Computed values

We ran r2SCAN+rVV10 on a 2-atom Mg cluster on Si(111), with one CH3 on each top Si atom (lowest flat-lying form) and found that its min. d(Mg–Mg), intracluster is 3.45 Å, its d_min(H_surf) is 3.44 Å, its Σq_Bader over the cluster atoms is 0.09 e, its Hirshfeld-partitioned net spin moment on the supported cluster is 0.0 μB and its metal–support adhesion energy of the whole cluster, with the free cluster held in its adsorbed shape (positive if bound) is 0.24 eV.